We ran learned potential, on a structure that it relaxed and DFT didn't on the (010) surface of Co3Al2B2 (Cmmm) (slab: large) and found that its ΔE_O* (MLFF energy and relaxation, not DFT-relaxed) is -1.738 eV.
We ran learned potential, on a structure that it relaxed and DFT didn't on the (0001) surface of Fe$_{2}$Co$_{3}$Si (P$\bar{3}$m1) (slab: large) and found that its ΔE_O* (MLFF energy and relaxation, not DFT-relaxed) is -0.35 eV.
We ran learned potential, on a structure that it relaxed and DFT didn't on the (111) surface of half-Heusler MnPtSn (slab: large) and found that its ΔE_O* (MLFF energy and relaxation, not DFT-relaxed) is 0.837 eV.
When the (212) surface of Hf$_{7}$N$_{8}$ (P$\bar{1}$) is calculated with learned potential, on a structure that it relaxed and DFT didn't, the ΔE_O* (MLFF energy and relaxation, not DFT-relaxed) is -0.79 eV.
We ran learned potential, on a structure that it relaxed and DFT didn't on the (103) surface of BaAuZn$_{2}$Ge (I4mm) and found that its ΔE_O* (MLFF energy and relaxation, not DFT-relaxed) is -0.40 eV.